the gas-phase dissociative electron attachment e⁻ + AlHEt2 → AlHEt + C2H5⁻
functional: B2GP-PLYP-D3(BJ)//ωB97X-D3(BJ)
remark: not checked against measurements
thermodynamic threshold (T = 0 K): 3.51 eV

gaseous ZrH4, name: zirconium tetrahydride
functional: ωB97M-V//ωB97X-D3(BJ)
H 1s contribution to the orbital from which the electron is removed in vertical ionisation: 63 %
Zr 4d contribution to the orbital from which the electron is removed in vertical ionisation: 32 %
rms radius of the hole orbital for vertical ionization: 1.8 Å

amorphous In-Ga-Zn oxide (In:Ga:Zn = 4:1:1), In atom (bonded to 5 O at 2.06 to 2.40 Å), defect-free, quenched sample 3
functional: r²SCAN
remark: such values missed their lab check, which had only other elements; a learned potential made the glass
¹¹⁵In C_Q: -272 MHz
EFG asymmetry parameter η: 0.21

3C-SiC, nitrogen interstitial, Δμ_i = 0 for all elements, relative to the elemental phases
functional: HSE06
remark: a lower state may be missing; not checked against measurements
energy of defect formation with the Fermi level at the gap centre: 4.41 eV
favoured charge state with the Fermi energy at the middle of the band gap: 1 e
ΔE_f(q = +2) with the Fermi energy at the VBM: 2.88 eV
ΔE_f(q = +1) with the Fermi energy at the VBM: 3.30 eV
ΔE_f(q = 0) with the Fermi energy at the VBM: 4.42 eV
ΔE_f(q = -1) with the Fermi energy at the VBM: 6.64 eV